With G0W0@r2SCAN, we obtain for Nb$_4$CaNa$_3$O$_{12}$ [#6] a band narrowing at E$_F$ from r2SCAN to G0W0 of 0.00 %, a width of the occupied bands in r²SCAN-based single-shot GW of 0.41 eV and a quasiparticle renormalization factor Z at E$_F$ from G₀W₀ on top of r²SCAN of 0.61.